Calculated properties

crystal	symmetry	system	method	remark	result
amorphous Ga-Zn mixed oxide with a molar Ga-to-Zn ratio of 1:2	-	O atom (bonded to 2 Ga and 1 Zn; to 2 Ga and 2 Zn without the defect; 3.90 Å from the defect) at an O vacancy holding one H (charge -1; as H on metal; the missing O was bonded to 1 Ga and 3 Zn; nearest metals Zn at 1.3 Å, Ga at 1.7 Å, Zn at 2.0 Å, Zn at 2.1 Å and Zn at 3.2 Å)	HSE06 on r2SCAN geometries	such values missed their lab check; a learned potential made the glass; it may ionize in a larger cell; metals trap two of the electrons, and in HSE06 such forms are almost never as stable as charge +1	nuclear quadrupole coupling constant C_Q of ¹⁷O 4.88 MHz
amorphous In-Ga mixed oxide with a molar In-to-Ga ratio of 1:1	-	O atom (bonded to 3 Ga; 3.60 Å from the defect) at an O vacancy (charge +2; the missing O was bonded to 2 In and 2 Ga; nearest metals Ga at 2.0 Å, Ga at 2.1 Å, In at 2.4 Å, In at 2.5 Å and Ga at 3.2 Å)	r²SCAN	not checked against measurements; a learned potential made the glass; without the cell's charged background, about 0.2 eV higher per unit of positive charge; with the core hole its sign may differ	initial-state chemical shift of the O 1s binding energy from its mean in the defect-free film 0.69 eV; initial-state contribution to the O 1s binding energy shift, referenced to the same atom with no defect present 0.49 eV
amorphous oxide with a metal composition of In:Ga:Zn = 2:1:3	-	O atom (bonded to 1 Ga and 3 Zn; 3.98 Å from the defect) at an O vacancy holding one H (charge +1; as H on metal; the missing O was bonded to 1 In, 1 Ga and 1 Zn; nearest metals Zn at 1.9 Å, In at 2.2 Å, In at 3.0 Å, Zn at 3.1 Å and Zn at 3.1 Å)	r²SCAN	such values missed their lab check; a learned potential made the glass; includes a lasting rearrangement of the glass	nuclear quadrupole coupling constant C_Q of ¹⁷O -2.89 MHz; η (EFG) 0.28
amorphous oxide with a metal composition of In:Ga:Zn = 1:3:2	-	O atom (neighbours Ga at 1.87 Å (which has 4 O), Zn at 1.88 Å (3 O), In at 2.07 Å (5 O); 3.83 Å from the defect) at an O vacancy (charge 0; the missing O was bonded to 2 In, 1 Ga and 1 Zn; nearest metals In at 1.8 Å, Zn at 1.9 Å, In at 2.3 Å, Zn at 3.2 Å and Ga at 3.2 Å), broadening = 1 eV, energy calibrated to expt. ZnO peak	r2SCAN with half a core hole	such values missed their lab check; a learned potential made the glass; includes a lasting rearrangement of the glass	O K-edge XANES onset energy at σ = 0.25 Mb 531.99 eV; center of gravity of the O K-edge absorption from 528 to 548 eV 539.17 eV; E_peak (O K-edge XAS, peak 1 of 5) 533.7 eV; energy of the 2nd of 5 peaks in the O K-edge XANES 537.7 eV; hν at O K-edge XAS peak 3 of 5 539.2 eV; O K-edge NEXAFS peak position (4th of 5) 544.0 eV
α-Al2O3	R-3c	vanadium (V, which isn't a vacancy) on Al's site, charge 0, spin 1, about C3 symmetry, nucleus: Al with 6 O at 1.85 to 1.97 Å, 2.81 Å from the atom with the most spin, mean of 3 alike	HSE	the isotropic part lacks core polarization	isotropic hyperfine parameter a for ²⁷Al 2.63 MHz; ²⁷Al anisotropic hyperfine constant b (A∥ = a + 2b) 0.86 MHz
diamond (C)	-	arsenic substitutional paired with a beryllium substitutional (As_C–Be_C), lowest-energy configuration for each charge state	DD-r2SCAN	-	lowest principal value of the force dipole tensor at defect charge q = -1, Fermi level at the top of the valence band (positive when it dilates the crystal) 36.8 eV; middle eigenvalue of the elastic dipole tensor, charge state -1, EF at the valence band maximum (positive for lattice expansion) 42.8 eV; elastic dipole tensor, max. principal value (q = -1, EF at VBM, > 0 for expansion) 42.8 eV
reaction Ti(N(CH3)2)4(g) → Ti(s) + 4 HCN(g) + 2 H2(g) + 4 CH4(g)	-	-	optB88-vdW//rev-vdW-DF2	this method missed its lab check, putting depositions too far uphill	electronic contribution to the reaction energy 6.93 eV; Gibbs free energy of reaction at 200 °C and 1 bar partial pressure of each gas -0.12 eV; Gibbs free energy of reaction at 300 °C and 1 bar partial pressure of each gas -1.39 eV; Gibbs free energy of reaction at 400 °C and 1 bar partial pressure of each gas -2.64 eV
NH₂/OH/NH-terminated a-Si₂N₂O (1.7, 3.4 and 3.4 groups/nm², respectively)	-	etch step (*N)(*O)2SiF + HF(g) + NH3(g) → (*N)(*O)SiF2 + *OH + NH3(g) (HF breaking the Si-O back bond, with NH3 as the proton's relay), reactive Si (initial bond lengths to F, O, O, N of 1.59, 1.62, 1.62, 1.70 Å), scission of the 1.62 Å bond, 1.18 nm² supercell	r2SCAN+rVV10	this method missed its lab check on barriers; a higher saddle may lie on the way; its edge-sharing tetrahedra may be unusually reactive; one patch of a glass that a learned potential made; one site of one small amorphous model; the saddle covers only a later part of the step; the saddle covers only part of the step; the surface is metastable, as it has a lower form	Ea,rev (from adsorbed products) 0.31 eV
Si-Si bond cleavage in SiH₂(SiH₃)-SiH₃ (a cluster model of silicon) by HF in aqueous solution	-	1 extra explicit H2O, 1 M etchant, associative mechanism	ωB97M-V/SMD//B3LYP-D4	this method missed its lab check; a structure keeps a stray imaginary mode	Gibbs energy of the addition intermediate at 25 °C measured from the isolated reactants 135.4 kJ/mol
amorphous In-Ga-Zn oxide (In:Ga:Zn = 1:2:1)	-	In atom (bonded to 5 O; 3.82 Å from the defect) at an O vacancy (charge +2; the missing O was bonded to 2 Ga and 1 Zn; nearest metals Zn at 2.1 Å, Ga at 2.3 Å, Ga at 2.9 Å, Ga at 3.0 Å and Zn at 3.7 Å)	HSE06 on r2SCAN geometries	such values missed their lab check, which had only other elements; a learned potential made the glass	QCC C_Q for In-115 100 MHz
adsorbate-free rutile-type SnO₂(110)	-	ordered monolayer of the carboxylic acid C7HF5O2 (R-COOH → RCOO* + H*, R = pentafluorophenyl, H* on a surface anion), 1.86 molecules/nm², 2 per cell	BEEF-vdW on rev-vdW-DF2 geometries	this kind of calculation missed its lab check; sensitive to the slab's thickness; such changes were mostly too negative	coating-induced work function change Δφ from the vacuum level shift under flat-band conditions -1.00 eV
an O vacancy near the interface of amorphous Y2O3 on amorphous SiO2	-	3.0 Å into the amorphous SiO2 from interface 1, at a site bonded to 2 Si	HSE	one site in one model	total spin moment in charge state 0 0.00 Bohr magnetons; minimum silicon–silicon separation across the vacancy in the 0 charge state 2.36 angstrom
clean NiSi(010) slab (Miller indices referred to the Pnma cell with b shortest)	-	O atom (bonded to C and Ti) of intact adsorbed Ti(OiPr)4, adsorbate coverage of 0.44 per nm²	PBEsol ΔSCF on r2SCAN+rVV10 geometries	its lab check passed, but had no case like this; the thin slab distorts; the surface is metastable, as it has a lower form; partly dissociated, with a bond stretched by over 18%	O 1s core-level binding energy relative to EF (calibrated against one experimental peak) 531.88 eV
amorphous In-Zn mixed oxide with a molar In-to-Zn ratio of 1:2	-	O atom (bonded to 1 In and 3 Zn; 3.46 Å from the defect) at interstitial H (charge +1; as a hydroxyl; nearest metals Zn at 2.4 Å, Zn at 2.5 Å, In at 2.7 Å, In at 2.7 Å and Zn at 3.0 Å)	r²SCAN	not checked against measurements; a learned potential made the glass; without the cell's charged background, about 0.2 eV higher per unit of positive charge; with the core hole its sign may differ	initial-state chemical shift of the O 1s binding energy from its mean in the defect-free film 0.53 eV; initial-state contribution to the O 1s binding energy shift, referenced to the same atom with no defect present 0.11 eV
Ge(111), with one H on each top Ge atom	-	etch step (*Ge)GeH2F + HF(g) → *GeH + GeH2F2(g) (HF breaking the last Ge-Ge back bond), 1.25 nm² cell	transition-state theory on r2SCAN+rVV10	this method missed its lab check on barriers	log10 of the reaction rate per free site in s⁻¹ from the gas phase at 1 Torr and 25 °C -17.9; log10 of the reaction rate per free site in s⁻¹ from the gas phase at 1 Torr and 250 °C -9.1; log10 of the reaction rate per free site in s⁻¹ from the gas phase at 1 Torr and 600 °C -4.3; common logarithm of the rate coefficient in s⁻¹ for crossing the barrier from the adsorbed state at 25 °C -15.1; common logarithm of the rate coefficient in s⁻¹ for crossing the barrier from the adsorbed state at 250 °C -3.5; common logarithm of the rate coefficient in s⁻¹ for crossing the barrier from the adsorbed state at 600 °C 2.7
H-transfer step from adsorbed CNH to the Pt(111) surface, CNH* → CN* + H*	-	-	optB88-vdW//rev-vdW-DF2	not checked against measurements	ΔrE for separately adsorbed species 0.63 eV
O-transfer step from adsorbed POF₃ to the Rh(100) surface, POF₃* → PF₃* + O*	-	-	r2SCAN+rVV10//rev-vdW-DF2	the same calculation in rev-vdW-DF2 missed its lab check	activation energy from the adsorbed reactant 0.22 eV; ETS − E(gas-phase reactant) -0.84 eV
Ni(CO)₄ on Al/Ni-terminated NiAl(110) in the presence of preadsorbed CH₃CH(CH₂)CH₃ (2.1 × 10¹⁴ cm⁻²)	-	0.94 nm² of surface per periodic cell	optB88-vdW//rev-vdW-DF2	the same calculation in rev-vdW-DF2 missed its lab check on clean surfaces; an adsorbed state may be short-lived	chemisorption or physisorption energy (negative if bound) -1.53 eV; coverage-induced change in adsorption energy from the clean surface (positive if weaker) 0.14 eV
amorphous In2O3	-	O atom (bonded to 3 In at 2.02 to 2.12 Å) (the higher in coupling of 2 such), defect-free, quenched sample 6	r²SCAN	such values missed their lab check; a learned potential made the glass	nuclear quadrupole coupling constant C_Q of ¹⁷O 6.08 MHz; η (EFG) 0.09
bond-breaking step HCOOH* → COOH* + H* on chlorine-precovered iridium (111), 7.8 Cl nm⁻²	-	1.03 nm² of surface per periodic cell	harmonic transition-state theory on rev-vdW-DF2	this method missed its lab check on clean surfaces' barriers; the layer rearranges into a higher form than its reference, and a lower one may exist; the search may have missed a lower arrangement of the layer	log10 k_fwd (s⁻¹) at 200 °C 4.7; log10 k_fwd (s⁻¹) at 300 °C 5.6; log10 k_fwd (s⁻¹) at 400 °C 6.3; base-10 logarithm of the per-site reverse rate constant in s⁻¹ at 300 °C and unit coverages 5.1; log10 of the reactive sticking coefficient at 300 °C, neglecting site blocking by the layer -7.6
α-cristobalite SiO2(101) with 4.9 single silanols per nm²	-	reaction O-Sn(NMe2)2(OH)* + H2O → O-Sn(NMe2)(OH)2* + HNMe2 (co-reactant's ligand exchange; following O-H* + Sn(NMe2)4 → O-Sn(NMe2)3* + HNMe2 and then O-Sn(NMe2)3* + H2O → O-Sn(NMe2)2(OH)* + HNMe2; the grafted Sn is bonded to one O of the surface), 1.63 nm² cell	r2SCAN+rVV10	not checked against measurements	E_ads before reaction (negative = bound) -0.83 eV; energy of the separated products relative to the separated reactants -0.19 eV; reaction energy from isolated reactants to adsorbed products (before desorption) -1.47 eV; energy of desorption of the volatile reaction product 1.28 eV
one Sr atom on free-standing monolayer 1H-MoTe2 with O in place of one Te of the upper face	-	where it lands from below	r2SCAN+rVV10	-	net Bader charge of Sr 1.08 e; site-projected moment of Sr (Hirshfeld scheme) 0.59 Bohr magnetons; net spin moment 2 Bohr magnetons; distance of closest approach between Sr and Te atoms 3.22 angstrom
amorphous In-Zn mixed oxide with a molar In-to-Zn ratio of 1:3	-	O atom (neighbours Zn at 1.98 Å (which has 4 O), Zn at 2.02 Å (4 O), In at 2.17 Å (5 O), In at 2.37 Å (6 O)), non-defective cell, melt-quench realization 6	HSE06 ΔSCF on r2SCAN geometries	not checked against measurements; a learned potential made the glass	O 1s core-level binding energy shift relative to the O average in the defect-free film 0.33 eV
WO3	P21/c	Pt on W's site	DD-RSH-CAM	spin-orbit coupling matters here, and is left out; less sure for a partly filled d or f shell; a charge may not be stable	(−/0) charge transition level above the VBM 1.87 eV; (−/0) charge transition level below the CBM 1.99 eV
reaction Ru(C6H6)(chd)* → Ru(cyclo[CH2CHCHCHCHCH])(C6H6)* + H* on Al-terminated RuAl(100) precovered with 1.2 chd per nm²	-	1.61 nm² cell, chd: 1,3-cyclohexadiene	harmonic transition-state theory on rev-vdW-DF2	this method missed its lab check on clean surfaces' barriers; may be too fast, as any rise to the separated fragments isn't counted	log10 k_fwd (s⁻¹) at 200 °C -0.4; log10 k_fwd (s⁻¹) at 300 °C 1.8; log10 k_fwd (s⁻¹) at 400 °C 3.4; log10 of the reactive sticking coefficient at 300 °C, neglecting site blocking by the layer -9.0
H₂O adsorbed on the Si/Ti-terminated Ti₅Si₃(0001) surface	-	-	detailed balance with unit sticking on rev-vdW-DF2	this method missed its lab check on binding energies; the program warned about an electronic state	lg(k_des/s⁻¹) at T = 200 °C 6.3; lg(k_des/s⁻¹) at T = 300 °C 7.8; lg(k_des/s⁻¹) at T = 400 °C 8.8
N on O's site with added H near the interface of amorphous Al2O3 on amorphous In3GaZn2O8	-	0.1 Å into the amorphous In3GaZn2O8 from interface 1	r²SCAN	one site in one model; includes a wider rearrangement of the stack; its depth differs with its charge; the passivant doesn't stay bonded at the defect; not checked against measurements	binding energy with respect to atomic H (positive = exothermic binding), q = +5 → +5 3.94 eV; binding energy of H relative to a free H atom (positive if bound), Fermi level at the VBM of amorphous In₃GaZn₂O₈ 3.94 eV
HfO₂(1̄11) (monoclinic, hydroxylated, 2.3 terminal OH nm⁻² + 2.3 bridging OH nm⁻²)	-	surface Hf atom (bonded to 6 O, and to F of the adsorbate; 1.8 Å below the adsorbate-free surface's top heavy atom; one of 2 alike) beside intact adsorbed TiF4, adsorbate coverage of 0.76 per nm²	PBEsol ΔSCF on r2SCAN+rVV10 geometries	its lab check passed, but had no case like this; its calibration, in a metal, may not carry over; less sure for a transition metal in a compound	Hf 4f7/2 binding energy (referenced to the vacuum level of the adsorbate-free surface, calibrated to one measured line) 21.16 eV
reduction half-reaction [Ru(C₂H₆O₇P₂)(H₂O)₄]⁺ + e⁻ → [Ru(C₂H₆O₇P₂)(H₂O)₄] in water	-	ligand, in any protonation state: 1-hydroxyethane-1,1-diphosphonate	LC-ωPBE-D3(BJ)/SMD//B3LYP-D4 with no outer waters and a literature proton hydration energy	the same calculation in ωB97M-V/SMD missed its lab check; the method's mean absolute error on like measurements is 0.44 V	standard reduction potential vs. SHE 0.13 V
Al₇GaN₈	Cm	gallium-site lead (Pb_Ga), alloy with ordered site occupancies	HSE	this method missed its lab check	most positive stable charge 1 e; minimum stable charge q_min -1 e
surface step SiHOC(CH₃)(CHC(CH₃)(O))* → acac* + SiH* on the Co/Si-terminated CoSi₂(110) surface	-	acac: acetylacetonate	rev-vdW-DF2	not checked against measurements	ΔrE for separately adsorbed species -0.24 eV
NTa	P6̄m2	vacancy-mediated migration of germanium, on the N sublattice, in a pair with one N vacancy	r²SCAN	-	Bader charge on Ge at the saddle point -1.06 e; μ(Ge) at the transition state 0 Bohr magnetons; defect relaxation volume in the saddle-point configuration 15.8 Å³; minimum Ge-Ta distance at the transition state 2.34 angstrom; minimum Ge-N distance at the transition state 2.94 angstrom